First-principles data

* omega-titanium, (10-10) surface plane, 9.0 Å film: EAM (force field) γ_surf 1.3 J/m^2; vs lab value: Ti (P63/mmc): mean surface energy = 1.7 J/m²
* As1 Sb1 Sn1 Zn1 (space group #160), (11-20) surface plane, 4.3 Å film: DFT (PBEsol) γ_surf 0.5 J/m^2
* C2 V1 Zr1 (space group #166), (11-20) surface plane, 6.2 Å film: r2SCAN meta-GGA γ_surf 2.8 J/m^2
* Co1 Cu1 (space group #187), (11-20) surface plane, 6.2 Å film: DFT (PBE) γ_surf 1.9 J/m^2
* C1 Hf1 N2 Zr2 (space group #164), (10-10) surface plane, 11.2 Å film: DFT (PBE) (remark: doubtful: it includes the strain energy of another functional's geometry) γ_surf 2.7 J/m^2
* indium (space group #229), (001) surface plane, 5.7 Å film: DFT (PBE) γ_surf 0.4 J/m^2; vs lab value: In (I4/mmm): mean surface energy = 0.674 J/m² (high temperature, near melting point)
* Ge2BiSbTe5 (space group Cm), (010) surface, 12.1 Å film: SevenNet-l3i5 (machine-learned potential) γ_surf 0.1 J/m^2
* Al3 Co1 (space group #166), (11-20) surface plane, 5.6 Å film: DFT-LDA (remark: doubtful: it includes the strain energy of another functional's geometry) γ_surf 1.7 J/m^2